DFT results

* the second transition state in the aqueous cleavage of the Ga-O bond of Ga(OH)F(H2O)-OGa(OH)2(H2O) (a cluster model of Ga2O3) by HF with H3O⁺, 3 further explicit waters, etchant at 1 mol/L, its parts already together, a path on which the metal first binds the new group; at this point: H transfer: ωB97M-V/SMD//B3LYP-D4 Wiberg index of the scissile Ga–O bond to the leaving group 0.32, net atomic charge of the gallium centre from intrinsic atomic orbitals 1.39 e, partial charge on the leaving oxygen from intrinsic atomic orbital analysis -0.70 e